Calculated properties

Formula, Space group, Case, Theory, Remark, Result
bare Mo(110) slab, -, "surface Mo atom (bonded to 10 Mo, and to O of the adsorbate; 0.2 Å above the adsorbate-free surface's top heavy atom) beside intact adsorbed Hf(MeCp)2Me(OMe), coverage = 0.65/nm2", r2SCAN+rVV10, "partly dissociated, with a bond stretched by over 18%; at best metastable, as a reacted form is lower", shortest bond length Mo-Mo 2.71 Å; longest bond length Mo-Mo 3.20 Å; bond length Mo-O (to the adsorbate) 2.16 Å
pristine AlN(10-10), -, "etch step *Al + *NH2 + HBr(g) → *Al-Br + NH3(g) (HBr turning NH2 into NH3; once the site has reacted with 2 HBr), supercell cross-section 0.93 nm²", RPBE//r2SCAN+rVV10, not checked against measurements, adsorption energy before reaction (negative if bound) -0.35 eV; reaction energy (from the separated reactants to the separated products) 0.85 eV
the reaction Mo((CH3)3CN)2(N(CH3)2)2* → Mo((CH3)3CN)2(N(CH3)2)* + N(CH3)2* on Si-terminated tetragonal MoSi2(112) precovered with 4.8 H per nm², -, 1.65 nm² cell, RPBE//rev-vdW-DF2, "the reactant is unbound in this method, so this means little", activation barrier from the adsorbed reactant 0.23 eV
"H_i defect in amorphous Sn-Zn oxide, cation ratio Sn:Zn = 1:2", -, "charge -1, hydroxyl O bonded to Zn at 1.95, 1.99 and 2.06 Å, next O at 1.6 Å from H", r²SCAN, a learned potential made the glass; this method's wavenumbers just missed their lab check, harmonic O-H stretch wavenumber 2954 cm-1; O-H bond length 1.004 Å; Bader charge of H 0.62 e
cubic trinickel silicide, Pm-3m, "helium trapped by the nickel vacancy, He at Ni vacancy, 8 Ni and 4 Si neighbours, vacancy formation included, He gas and elemental Ni references", RPBE on rescaled r2SCAN geometries, not checked against measurements, solution energy (without zero-point energy) 3.59 eV; solution energy (with zero-point energy from r2SCAN) 3.69 eV
an O vacancy with added NH near the interface of SiO2 on the polar faces of 4H-SiC, -, "0.7 Å into the amorphous SiO2 from interface 2, the C face, (000-1), of 4H-SiC against SiO2", HISS, one site in one model; not checked against measurements, "passivation reaction energy (negative if exothermic) exchanging atoms with N2 molecules and H2 molecules (Fermi level at mid-gap of 4H-SiC) -1.69 eV; passivation reaction energy (negative if exothermic) from NH3, releasing H2 (Fermi level at mid-gap of 4H-SiC) -0.47 eV"
"SiO2 (amorphous, OH coverage 4.1 nm⁻²)", -, "reaction (O)2BCl* + H2O → (O)2B(OH)* + HCl (co-reactant's ligand exchange; following O-H* + BCl3 → O-BCl2* + HCl and then O-H* + O-BCl2* → (O)2BCl* + HCl; the grafted B is bonded to two O of the surface), slab area 1.45 nm² per cell", HSE06-D3(BJ)//r2SCAN+rVV10 with a ωB97M-V cluster correction, r2SCAN+rVV10 missed its lab check on barriers; one patch of a glass that a learned potential made, "activation barrier (from the adsorbed state) 0.54 eV; transition-state energy (relative to the separated reactants) 0.12 eV; reverse barrier (from the adsorbed products) 0.82 eV; overall barrier (largest rise from any state to a later one, desorption included) 0.54 eV"
"single nickel adatom at the B-type step edge, with its triangular microfacet, on zirconium (0001)", -, -, PBEsol, "the adatom is metastable, as it's lower once it enters or rearranges the surface", energy at the step's foot relative to the terrace -0.446 eV
Ta substituted at the W position in non-crystalline W50Si20N30, -, averaged over sites, PBEsol on r2SCAN geometries, not checked against measurements; a learned potential made the glass, substitution energy (against bulk Ta and bulk W) -1.07 eV
non-crystalline In–Ga–Zn oxide with [In]:[Ga]:[Zn] = 4:1:1, -, "In atom (with a share of the trapped electrons; neighbours O at 2.15, 2.20, 2.25 and 2.29 Å; nearest metal In at 2.90 Å; 2.04 Å from the defect) at an O vacancy holding one H (charge -1; as H on metal; the missing O was bonded to 4 In; nearest metals In at 1.6 Å, In at 2.0 Å, In at 2.3 Å, In at 2.7 Å and In at 3.8 Å)", r2SCAN ΔSCF, "not checked against measurements; a learned potential made the glass; it may ionize in a larger cell; metals trap two of the electrons, and in HSE06 such forms are almost never as stable as charge +1; without the cell's charged background, about 0.2 eV higher per unit of positive charge", core-level In 3d binding-energy shift (relative to its element's mean in the defect-free film) -0.23 eV
gallium nitride, -, "complex formed by zinc replacing gallium and magnesium replacing gallium (ZnGa–MgGa), charge 0, spin 1, about Cs symmetry, nucleus: Mg with 4 N at 2.02 to 2.09 Å, part of the defect, 2.09 Å from the atom with the most spin", HSE06, probably depends on the cell's size, quadrupole coupling eQVzz/h of ²⁵Mg 8.50 MHz; field-gradient asymmetry η 0.49; net spin on the atom (in its Voronoi cell) 0.014 electrons; net s spin on the atom (in its PAW sphere) -0.002 electrons; net p spin on the atom (in its PAW sphere) 0.005 electrons; net d spin on the atom (in its PAW sphere) 0.004 electrons
TS for the homogeneous vapor-phase exchange of ligands that converts SiHCl2CH2CH3 and Zn(C2H5)2 into SiHCl(CH2CH3)2 and Zn(C2H5)Cl, -, on the singlet potential energy surface, ωB97X-D3(BJ), -, Zn-Cl distance (forming bond) 2.56 Å; Zn-Cl Mayer bond order (forming bond) 0.31